We ran HSE06 on tetragonal Mg4GeSe5 (I4/m, #87) and found that its hole conductivity effective mass (directional harmonic mean) is 0.211 mₑ, its G_VRH is 43.24 GPa, its E_VRH is 106.4 GPa, its highest Γ-point phonon frequency of the simulation cell is 235.7 1/cm, its Voigt-Reuss-Hill Poisson ratio ν_VRH is 0.230 and its longitudinal wave speed c_L in a polycrystal is 5.240 km/s.

When BaSr3S4 (Cmmm) is calculated with r2SCAN+D4, the hole conductivity effective mass (directional harmonic mean) is 0.583 mₑ.

We ran r2SCAN on tetragonal WTa3Hf4Si4 (I-42m, #121) (remark: doubtful: the cell and its end members may not have kept one structure) and found that its HfTaSi–HfWSi mixing energy (P4/nmm endmembers as reference) is -26.70 meV/atom.

We ran PBEsol on orthorhombic PtTiSi (Pnma, #62) and found that its atomic volume is 15 Å^3/atom.

When LuCoZn (Imma) is calculated with HSE06, the frequency of the lowest Γ-point optical mode (negative values denote imaginary frequencies) is 34.68 1/cm.

When orthorhombic VWSiGe3 (Amm2, #38) is calculated with PBEsol (remark: without LO-TO splitting), the highest Γ-point phonon frequency is 325 1/cm.

When orthorhombic Sc3Se2S (Immm, #71) (+2% uniaxial strain along [001]) is calculated with HSE12s (remark: without LO-TO splitting), the highest Γ-point phonon frequency is 386 1/cm.

We ran r2SCAN+D3(BJ) on InAlTe3 (Cmc21) and found that its theoretical direct band gap is 1.018 eV.

When tetragonal Ca2K3F7 (I4/mmm, #139) is calculated with MS0, the ΔE_f is -3.4 eV per atom.

When cubic AgPdY2 (Fm-3m, #225) is calculated with HSE06 (remark: without LO-TO splitting), the highest Γ-point phonon frequency is 165 1/cm.

We ran PET-OMat-S (machine-learned potential) on trigonal In4P2BiSb (P3m1, #156) (remark: without LO-TO splitting) and found that its highest Γ-point phonon frequency is 288 1/cm.

When hexagonal BaGeTeO6 (P-6c2, #188) is calculated with PBEsol, the G_VRH is 44.76 GPa, the E_VRH is 117.1 GPa, the second-order elastic constant C11 is 212.8 GPa, the second-order elastic constant C12 is 104.6 GPa and the second-order elastic constant C13 is 51.87 GPa.

We ran evGW0@r2SCAN on monoclinic ordered ZnSe0.25S0.5Te0.25 (Cm, #8) and found that its theoretical band gap E_g is 2.2 eV.

When tetragonal SnCu2Mg3 (P4/mmm, #123) is calculated with r2SCAN (remark: without LO-TO splitting), the highest Γ-point phonon frequency is 271 1/cm.

We ran PET-OMat-S (machine-learned potential) on In3AlN3As (Pmm2) and found that its atomic volume is 17 Å^3/atom.

We ran PBEsol on orthorhombic TiSc2Se4 (Cmmm, #65) and found that its atomic volume is 21 Å^3/atom.